r2SCAN run on AuIrY₂ (P4/mmm) finished: wavelength (dip in reflectance) = 430 nm, reflectance (dip in reflectance) = 33 %
r2SCAN run on BaK₄F₆ (R-3c) finished: electron density of states mass = 0.58 m_e, effective density of conduction states at 300 K = 1.1e+19 per cm³, distance to the next conduction band = 1.89 eV, hole mass = 8.8 m_e, hole density of states mass = 6.9 m_e, effective density of valence states at 300 K = 4.5e+20 per cm³
r2SCAN+rVV10 run on TmCaRbBr₆ (P-31c) finished: volume = 37 Å³/atom
r2SCAN run on potassium heptafluorotantalate (P2₁/c) finished: nearest neighbours (Ta–F) = 1.94 Å, nearest neighbours (K–F) = 2.63 Å